First-principles data

In2GaAlS6 [#15]; HISS+SOC; theoretical largest spacing between adjacent energy levels near the Fermi level 2.892 eV; theoretical E_LUMO − E_HOMO 2.892 eV
BeZnS2(1 0 0) [#33], film 15.5 angstroms in thickness; PBEsol; theoretical band-gap energy 3.20 eV
SrRuRhP2(1 0 0) [#119], film 7.9 angstroms in thickness; PBEsol; vacuum work function 4.31 eV
Au2AgZn(1 1 0) [#123], film 8.5 angstroms in thickness; HSE06 (remark: doubtful: it includes the strain energy of another functional's geometry); surface energy 0.89 J m-2
ZrTiFe2H2 [#12]; HSE06 (remark: doubtful: the cells may be in different spin or electronic states, so their differences needn't come from the stated change); electronic DOS in a window of about ±0.4 eV centered on the Fermi energy 0.341 states/eV per atom; ΔH_mix relative to TiFeH (Pmma) and ZrFeH (Pmma) 181.9 meV per atom
RbSnInCl6 [#149]; r²SCAN+D3(BJ)+SOC; theoretical band-gap energy 3.12 eV
ordered In0.625Ga0.375As [#6], neutral Ga vacancy (site 1 of 3), periodic cell with 32 atoms; PBEsol; theoretical E_LUMO − E_HOMO 0.000 eV
Ca2Pt3CuAl4 [#115]; HSE06; electronic DOS in a window of about ±0.4 eV centered on the Fermi energy 0.406 states/eV per atom
KAgOsCl6 [P312], I substituting for Cl, 1 in 18; optB86b-vdW; total magnetization of the cell 6 μB; largest on-site spin moment 1.366 μB
Al7P2As5 [#44], Si at the As position (site 3 of 3), 1 of 10 replaced; r2SCAN; energy of substitution 2.58 eV
Au4Cu2Zn3, (001) film, roughly 12 angstroms thick, using the ordered phase's crystallographic axes, outermost gold atoms replaced by cadmium; vdW-DF-cx; electronic DOS in a window of about ±0.2 eV centered on the Fermi energy 0.301 states/eV per atom
LiSnPbCl5 [#1]; r2SCAN; theoretical band-gap energy 3.11 eV